DFT results

At the PBEsol on r2SCAN+rVV10 geometries level, a free-standing (101) film of 8 cation layers cut from monoclinic (P21/c) Hf0.5Zr0.5O2 (Hf and Zr in alternate planes, with 2 H2O taken up on each face per 41 Å² cell) (remark: not checked against measurements; sensitive to the arrangement of H) shows a vacuum-level difference ΔE_vac between the two sides (absolute value) of 0.01 eV.
According to r2SCAN+rVV10, the band of the symmetric N-C stretch of CH3 bonded to N (one mode per cell) at the reacting site after the step SiMe3(NMe2) → SiMe3* + NMe2* on half a monolayer of O in threefold-hollow sites on W(110), 2×1 (1.1 nm² cell) (remark: the product may have lower forms) has a mean length of the bonds involved in the stretch of 1.471 Å and a Cartesian IFC between the bonded atoms in the bond direction of 17.0 eV/Å².